Simulation summary

β-Si3N4, N vacancy, in its lowest form at each charge by hybrid DFT (HSE06) (remark: the supercell may bias an open shell's anisotropy; its two charges lie on unlike sites or axes; it may have changed its form; not checked against measurements) => transition level above the valence band top at +1% strain under uniaxial stress along [100] in the most favourable orientation (0/-1) 3.101 eV
anatase TiO2 in I41/amd, vacancy of Ti, in its lowest form at each charge by hybrid DFT (HSE06) (remark: an unsure charge correction; a doubtful state; the supercell may bias an open shell's anisotropy; not checked against measurements) => transition level above the valence band top at +1% strain under uniaxial stress along [100] in the most favourable orientation (0/-4) 1.848 eV